ScCu9In2 (R-3m) was studied in r2SCAN meta-GGA, where its electronic density of states at the Fermi level N(E_F) equals 0.46 per eV per atom.
Within r2SCAN meta-GGA, Sc6Al2N (Fm-3m) is found to have an electronic density of states at the Fermi level N(E_F) of 0.90 per eV per atom.
Within r2SCAN meta-GGA, Na2In (C2221) is found to have an electronic density of states at the Fermi level N(E_F) of 0.076 per eV per atom.
Y6RuCu5 (Cmmm) was studied in r2SCAN meta-GGA, where its electronic density of states at the Fermi level N(E_F) equals 0.68 per eV per atom.
BaPt2In5 (Immm) was studied in r2SCAN meta-GGA, where its electronic density of states at the Fermi level N(E_F) equals 0.27 per eV per atom.
SrAgGa3 (I-4m2) was studied in r2SCAN meta-GGA, where its electronic density of states at the Fermi level N(E_F) equals 0.30 per eV per atom.
ScHf2Co3 (P4/mmm) was studied in r2SCAN meta-GGA, where its electronic density of states at the Fermi level N(E_F) equals 0.36 per eV per atom.
Within r2SCAN meta-GGA, Au4Ga2Sn (Cmmm) is found to have an electronic density of states at the Fermi level N(E_F) of 0.35 per eV per atom.
PtAl (C2/m) was studied in r2SCAN meta-GGA, where its electronic density of states at the Fermi level N(E_F) equals 0.18 per eV per atom.
KCuMnS3 (P2_1/m) was studied in r2SCAN meta-GGA, where its electronic density of states at the Fermi level N(E_F) equals 0.28 per eV per atom.
V6Mn5Fe (Immm) was studied in r2SCAN meta-GGA, where its electronic density of states at the Fermi level N(E_F) equals 0.61 per eV per atom.
CrGeTe6 (C2/m) was studied in r²SCAN+rVV10, where its electronic density of states at the Fermi level N(E_F) equals 0.32 per eV per atom.
Ba3Ag9Zn2 (Immm) was studied in r2SCAN meta-GGA, where its electronic density of states at the Fermi level N(E_F) equals 0.35 per eV per atom.
Within r²SCAN+rVV10, La2RhSe (Cmcm) is found to have an electronic density of states at the Fermi level N(E_F) of 0.77 per eV per atom.
Sc2FePtC (P4/mmm) was studied in r2SCAN meta-GGA, where its electronic density of states at the Fermi level N(E_F) equals 0.60 per eV per atom.
Within r2SCAN meta-GGA, Hf2PtCu3 (P4mm) is found to have an electronic density of states at the Fermi level N(E_F) of 0.31 per eV per atom.